First-principles data

Calculations on a neutral Li interstitial defect ($\mathrm{Li_{i}}$) in magnesium cadmium zinc oxide (Mg$_{2}$CdZnO$_{4}$) (P3m1) (32-atom cell, μ$_{i}$ = μ$_{i}$(pure element)) with PBE yield an energy of formation of -0.7 eV.
Calculations on a neutral Re antisite on the Si site ($\mathrm{Re_{Si}}$) (6-fold site) in niobium rhenium silicide (NbReSi) (P31m) (27-atom cell, μ$_{i}$ = μ$_{i}$(pure element)) with PET-OMat-S (machine-learned potential) yield an energy of formation of 2.4 eV.
With LDA, we obtain for a neutral Cd antisite on the Mg site ($\mathrm{Cd_{Mg}}$) in ordered Mg$_{0.5}$Cd$_{0.5}$S (P3m1) (36-atom cell, μ$_{i}$ = μ$_{i}$(pure element)) (remark: doubtful: it includes the strain energy of another functional's geometry) an energy of formation of 1.5 eV.
With LDA, we obtain for a neutral missing N atom ($\mathrm{v_{N}}$) (next to 4 Hf and 2 Zr) in ordered Zr$_{0.5}$Hf$_{0.5}$N (P4/mmm) (32-atom cell, μ$_{i}$ = μ$_{i}$(pure element)) (remark: doubtful: it includes the strain energy of another functional's geometry) an energy of formation of 4.5 eV.